- Al4 As1 Ga4 N7 (space group Pm), -1.6% uniaxial strain along [100]: PBE+D3(BJ) density of electronic states g(E) within roughly 0.4 eV on either side of the Fermi level 0.051 states/eV per atom
- Cl6 Ga1 Li1 Pd1 (space group P-31c): PBEsol (remark: doubtful: a missing or small moment may come from starting with too little spin, or none) density of electronic states g(E) within roughly 0.4 eV on either side of the Fermi level 0.482 states/eV per atom
- Hf1 S8 Ta2 Zr1 (space group P2/m), -2% uniaxial strain along [010]: PBE+D3(BJ) density of electronic states g(E) within roughly 0.4 eV on either side of the Fermi level 0.332 states/eV per atom, energy relative to the unstrained structure 4.044 meV per atom, uniaxial stress σ (positive in tension) -3.320 GPa
- As3 B1 Ga1 Sc1 (space group P6<sub>3</sub>mc): PBE+D3(BJ) density of electronic states g(E) within roughly 0.4 eV on either side of the Fermi level 0.465 states/eV per atom
- Ni2GeSi (space group P21/c): r²SCAN density of electronic states g(E) within roughly 0.4 eV on either side of the Fermi level 0.293 states/eV per atom
- Co2Si-type Ni<sub>2</sub>Ge: LDA (remark: doubtful: the average over energy may be far from the value at the Fermi level itself, and can even change the other way) density of electronic states g(E) within roughly 0.4 eV on either side of the Fermi level 0.494 states/eV per atom
- La2 Mg17 (space group R-3m): rev-vdW-DF2 density of electronic states g(E) within roughly 0.4 eV on either side of the Fermi level 0.413 states/eV per atom
- B1 P2 Sc1 (space group Cm): r2SCAN+D3(BJ)+SOC density of electronic states g(E) within roughly 0.4 eV on either side of the Fermi level 0.194 states/eV per atom
- pyrite-type CuSe<sub>2</sub>: PBEsol density of electronic states g(E) within roughly 0.4 eV on either side of the Fermi level 0.568 states/eV per atom
- Co4 Fe2 Mn1 Ni5 (space group Pmmm), +1.2% uniaxial strain along [001]: vdW-DF density of electronic states g(E) within roughly 0.4 eV on either side of the Fermi level 1.006 states/eV per atom, spin polarization P close to the Fermi level -20.50 %, maximum local spin moment 2.746 μB
- Mo1 Re1 S8 Ti2 (space group P3m1), +4.5% shear strain between [11-20] and [1-100]: PBE+D3(BJ) (remark: doubtful) density of electronic states g(E) within roughly 0.4 eV on either side of the Fermi level 0.336 states/eV per atom, spin polarization P close to the Fermi level 5.67 %
- Hf1 O4 V1 (space group I4<sub>1</sub>md): optB86b-vdW density of electronic states g(E) within roughly 0.4 eV on either side of the Fermi level 0.375 states/eV per atom, spin polarization P close to the Fermi level 95.46 %, maximum local spin moment 1.004 μB
- Mo2 Re1 S8 W1 (space group Pmm2): GFN1-xTB (tight binding) (remark: doubtful: the average over energy may be far from the value at the Fermi level itself, and can even change the other way) density of electronic states g(E) within roughly 0.4 eV on either side of the Fermi level 0.233 states/eV per atom
- Cr1 N2 Ti1 (space group P-3m1): rSCAN density of electronic states g(E) within roughly 0.4 eV on either side of the Fermi level 0.312 states/eV per atom, spin polarization P close to the Fermi level 6.08 %, maximum local spin moment 2.814 μB
- Al3 Cu1 In2 O8 (space group Cm), +1.6% biaxial strain in the (001) plane, other dimensions held: PBE (remark: doubtful) density of electronic states g(E) within roughly 0.4 eV on either side of the Fermi level 0.111 states/eV per atom, spin polarization P close to the Fermi level -24.71 %
- Ca1 Fe2 O8 Sb2 Sr2 (space group I4/mmm): optB86b-vdW+U (remark: doubtful: the average over energy may be far from the value at the Fermi level itself, and can even change the other way) density of electronic states g(E) within roughly 0.4 eV on either side of the Fermi level 0.243 states/eV per atom, spin polarization P close to the Fermi level -48.64 %